Simulation summary

HfO2 [Pca21], Y on Hf's site next to interstitial H, charge -1, spin 1/2, about C1 symmetry, nucleus: Hf with 7 O at 2.03 to 2.26 Å, 4.35 Å from the atom with the most spin by r2SCAN on HSE06 geometries (remark: this charge is never the stable one; the electron may be partly the host's own) → N↑ − N↓ in the atom's Voronoi cell 0.006 electrons
diamond cubic Si [Fd-3m], S on Si's site next to Te on Si's site, charge +1, spin 1/2, about Cs symmetry, nucleus: Si with 1 S at 2.29 Å and 3 Si at 2.33 to 2.36 Å, 3.97 Å from the atom with the most spin by r2SCAN on HSE06 geometries (remark: probably depends on the cell's size; sensitive to the k-mesh) → N↑ − N↓ in the atom's Voronoi cell 0.074 electrons
4H-silicon carbide, Be_Si, 4H polytype, charge 0, spin 1, on the hexagonal site of Si, about Cs symmetry, nucleus: Si with 4 C at 1.87 to 1.90 Å, 1.87 Å from the atom with the most spin, mean of 2 alike, the lower in isotropic coupling's size of 2 such by HSE → N↑ − N↓ in the atom's Voronoi cell 0.007 electrons, s-projected spin magnetization within the atom's PAW sphere -0.002 electrons, PAW-sphere p spin population of the atom -0.002 electrons, d-projected spin magnetization within the atom's PAW sphere 0.009 electrons
HfSiO₄ (hafnium silicate) [I4₁/amd], N_O-B_Si complex, charge +3, spin 1/2, about C1 symmetry, nucleus: Si with 4 O at 1.62 to 1.64 Å, 3.06 Å from the atom with the most spin by HSE → N↑ − N↓ in the atom's Voronoi cell 0.001 electrons
alpha-quartz silica, Naᵢ-S_O complex, charge 0, spin 1/2, about C1 symmetry, nucleus: Si with 3 O at 1.69 to 1.73 Å and 1 S at 2.24 Å, with the most spin by DD-PBE0 on HSE06 geometries → N↑ − N↓ in the atom's Voronoi cell 0.616 electrons
HfZrO₄ (HZO) [Pc], Co_Hf, polar orthorhombic phase, Hf and Zr in alternate (001) planes, charge -2, spin 3/2, about C1 symmetry, nucleus: Hf with 7 O at 2.04 to 2.30 Å, 3.71 Å from the atom with the most spin by DD-PBE0 on HSE06 geometries → N↑ − N↓ in the atom's Voronoi cell 0.002 electrons
diamond-cubic germanium [Fd3̄m], S_Ge-Ga_Ge complex, at the measured lattice, charge 0, spin 1/2, about C3v symmetry, nucleus: Ge with 4 Ge at 2.45 to 2.46 Å, 9.78 Å from the atom with the most spin, mean of 3 alike by HSE (remark: the cell is far too small for this state; sensitive to the k-mesh) → N↑ − N↓ in the atom's Voronoi cell 0.003 electrons, s-projected spin magnetization within the atom's PAW sphere 0.002 electrons, PAW-sphere p spin population of the atom 0.001 electrons
zinc blende SiGe, Oᵢ-Fᵢ complex, an ordered alloy, charge 0, spin 1/2, about Cs symmetry, nucleus: Si with 4 Ge at 2.39 to 2.43 Å and 1 F at 2.70 Å, 6.13 Å from the atom with the most spin, mean of 2 alike by r2SCAN on HSE06 geometries (remark: this charge is never the stable one; sensitive to the k-mesh) → N↑ − N↓ in the atom's Voronoi cell 0.022 electrons
wurtzite gallium nitride, Fᵢ-Ca_Ga complex, charge -1, spin 1/2, about C1 symmetry, nucleus: N with 4 Ga at 1.94 to 1.96 Å, 2.72 Å from the atom with the most spin by r2SCAN on HSE06 geometries → N↑ − N↓ in the atom's Voronoi cell 0.104 electrons
hexagonal lanthanum oxide, Hᵢ-Y_La complex, charge 0, spin 1/2, about Cs symmetry, nucleus: La with 7 O at 2.35 to 2.74 Å, 4.81 Å from the atom with the most spin, mean of 2 alike by PBEsol on HSE06 geometries (remark: this charge is never the stable one) → N↑ − N↓ in the atom's Voronoi cell 0.005 electrons
cubic yttrium oxide [Ia3̄], Ni_Y, charge 0, spin 1/2, on the Y site with 6 O at a mean 2.28 Å, about Ci symmetry, nucleus: Ni with 4 O at 2.00 Å, part of the defect and with the most spin by r2SCAN on HSE06 geometries → N↑ − N↓ in the atom's Voronoi cell 1.005 electrons
beta-Si3N4 [P63/m], C on Si's site next to Hf on Si's site, charge +1, spin 1/2, about C1 symmetry, nucleus: Hf with 5 N at 1.99 to 2.78 Å, part of the defect, 3.22 Å from the atom with the most spin by PBEsol on HSE06 geometries → N↑ − N↓ in the atom's Voronoi cell -0.002 electrons
zinc-blende GaAs [F-43m], Se on As's site next to interstitial H, charge +1, spin 1/2, about C3v symmetry, nucleus: Ga with 4 As at 2.44 to 2.45 Å, 5.86 Å from the atom with the most spin, mean of 3 alike by r2SCAN on HSE06 geometries (remark: this charge is never the stable one) → N↑ − N↓ in the atom's Voronoi cell 0.008 electrons
monoclinic zirconia, Hᵢ-Nb_Zr complex, charge -1, spin 1/2, about C1 symmetry, nucleus: Nb with 1 H at 1.77 Å and 7 O at 2.08 to 2.34 Å, part of the defect and with the most spin by PBEsol on HSE06 geometries → N↑ − N↓ in the atom's Voronoi cell 0.664 electrons